{"compound": "ScPdAs", "space_group": "F-43m", "method": "r2SCAN", "relative energy of the ZrBeSi-type structure [meV atom⁻¹]": 82}
{"compound": "ZrNiSi", "space_group": "F-43m", "method": "r2SCAN", "relative energy of the ZrBeSi-type structure [meV atom⁻¹]": 41}